DFT results

| compound | space group | functional | relative energy vs. Pmc21 ordering [meV per atom] |
|---|---|---|---|
| In2AsSb | P1 | r2SCAN meta-GGA | 8.279 |